Formula	Space group	Case	Theory	Result
(H3O)Na2(HF)(HF2)2F	C2/m, no. 12	orbitals: F H Na O	r²SCAN+rVV10	O p contribution to the monolayer valence band maximum 49 %; F s-orbital character of the CBM in the freestanding monolayer 16 %; F p contribution to the monolayer conduction band minimum 1 %; H s-orbital character of the CBM in the freestanding monolayer 15 %; Na s-orbital character of the CBM in the freestanding monolayer 62 %; O s-orbital character of the CBM in the freestanding monolayer 2 %
SrLaScO4	C2/m, no. 12	-	r²SCAN	mean atomic volume 14.8 Å³ per atom
Al(CO3)(OH)	Cc, no. 9	-	HSE06	enthalpy of formation -1.89 eV/atom
Li4Mn2AgAs3	Imm2	transition: Curie	r²SCAN fit to orders, mean field	MFA Curie temperature from a fit to different magnetic orderings 1226 K